First-principles data

Li5PS4Cl2 (space group Amm2), Bi substituting for S (4-fold site), 6.25% Bi / HSE06 / max. atomic spin moment m$_s$: 0.537 μB
AuSbS$_2$ (space group No. 2) / HSE06 / computed band-gap energy: 1.75 eV
Mg$_6$ZnGa (space group No. 69), point defect Au$_{\mathrm{Mg}}$ (next to 2 Ga, 8 Mg and 2 Zn), 1 in 24 / r²SCAN (remark: doubtful) / cell parameter along the b axis: 8.193 Å
Si2CN4 (space group Pc) / B1WC / computed max. energy gap near E$_F$: 5.690 eV / computed gap between the highest occupied and lowest unoccupied levels: 5.690 eV
V$_2$CS$_2$ (space group No. 166), point defect Se$_{\mathrm{S}}$, 1 in 14 / r2SCAN+rVV10 / substitution energy E$_{sub}$: 0.41 eV
FeGa$_2$Al$_6$ (space group No. 189), (10$\bar{1}$0) slab, 12.1 Å film / r2SCAN+SOC / workfunction: 4.25 eV
Cu$_5$In (space group No. 189), point defect Sn$_{\mathrm{In}}$, 1 in 6 / r2SCAN+SOC / electronic density of states near the Fermi level (within about 0.4 eV): 0.289 states/eV per atom
Sc$_4$Cu$_3$Ag$_3$ (space group No. 38) / GGA-PBEsol / electronic density of states near the Fermi level (within about 0.4 eV): 0.670 states/eV per atom / Voigt–Reuss–Hill shear modulus: 34.15 GPa / modulus of elasticity (Hill average): 92.19 GPa / largest normal-mode wavenumber at the simulation cell's Brillouin-zone center: 244.5 cm-1 / energy of mixing ΔE$_{mix}$ (reference states: Sc$_2$Ag$_3$ and Sc$_2$Cu$_3$, both in space group I4/mmm): 26.75 meV atom⁻¹ / Voigt-Reuss-Hill Poisson ratio ν$_{VRH}$: 0.350
SbTeBr (space group P3m1), sheet, 5 layers / LDA / computed band-gap energy: 0.00 eV
Ti$_3$MoCo$_2$, (101)-oriented slab, about 9 Å thick ({310} on the underlying cubic axes), with Ir for the outermost Co / PBEsol+DMFT / largest lasting magnetic moment of any d shell in the paramagnetic regime: 0.476 μB / instantaneous d-shell moment (maximum over sites): 1.778 μB / mass enhancement m*/m: 1.351
CdHgZn$_6$Te$_8$ (space group No. 8), point defect Zn$_{\mathrm{i}}^{×}$, 32-atom cell / HSE06 / computed max. energy gap near E$_F$: 0.995 eV / computed gap between the highest occupied and lowest unoccupied levels: 0.995 eV
Mg$_3$ZnO$_4$ (space group No. 12) / HSE06 / computed max. energy gap near E$_F$: 4.175 eV / computed gap between the highest occupied and lowest unoccupied levels: 4.175 eV
YIr$_2$P$_2$, (100)-oriented slab, about 8 Å thick (on the ordered crystal's own axes) / LDA / workfunction: 4.50 eV
Ag$_4$TeSe$_3$S$_2$ (space group No. 8) / r²SCAN (remark: doubtful: the cell and its end members may not have kept one structure) / energy of mixing ΔE$_{mix}$ (reference states: Ag$_4$TeSe$_5$ and Ag$_4$TeS$_5$, both in space group I4/m): 2.885 meV atom⁻¹
NbMoSe$_2$Te$_2$ (space group No. 187), point defect Cl$_{\mathrm{Te}}$, 1 in 8 / r2SCAN+rVV10 / lattice parameter a: 3.479 Å / c: 13.29 Å / average bond length at the dopant site (3 nearest neighbors): 2.483 Å / relative change in volume per atom: -2.748 %
Mg$_2$Pt$_5$Sb (space group No. 55), point defect Va$_{\mathrm{Sb}}^{×}$, 32-atom cell / AM05 / electronic density of states near the Fermi level (within about 0.4 eV): 0.332 states/eV per atom
SnGe$_3$O$_8$ (space group No. 10), point defect Se$_{\mathrm{O}}$ (site 3 of 4), 1 in 32 / HISS / computed max. energy gap near E$_F$: 2.975 eV / computed gap between the highest occupied and lowest unoccupied levels: 2.975 eV
rhombohedral bismuth selenide, point defect Lu$_{\mathrm{Bi}}$, 1 in 14 / LDA (remark: doubtful: it includes the strain energy of another functional's geometry) / substitution energy E$_{sub}$: -3.40 eV
BaSi$_4$O$_9$ (space group No. 188), point defect Cd$_{\mathrm{Si}}$ (6-fold site), 1 in 8 / r²SCAN / substitution energy E$_{sub}$: 9.40 eV
CuFeI4 (space group C2), Ru substituting for Fe, 1 in 6 / r²SCAN (remark: doubtful: a missing or small moment may come from starting with too little spin, or none) / average bond length at the dopant site (4 nearest neighbors): 2.571 Å
RuNiSi (space group P3m1), Zn substituting for Ni (next to 3 Ni, 6 Ru and 5 Si), 1 in 12 / GGA-PBEsol / substitution energy E$_{sub}$: 1.13 eV
CsO3 (space group P21/c), (001) surface, 7.7 Å film / GGA-PBEsol / average nearest-neighbor distance ⟨d$_{NN}$⟩: 1.755 Å / geometric slab thickness excluding atomic radii: 6.234 Å / shortest interatomic distance: 1.316 Å
Sr$_4$CaS$_5$ (space group No. 139), (100) slab, 4.2 Å film / HSE06 / VBM depth below vacuum: 5.30 eV
ZrTi$_3$Ni$_4$In$_2$Sb$_2$ (space group No. 5) / HSE06 (remark: doubtful) / electron effective mass: 0.45 m_e